Compound	Space group	Theory	Hole mass (harmonic mean over directions) [m_e]
ordered Zn0.5Hg0.5Se0.25S0.75	P1	r²SCAN+rVV10	0.455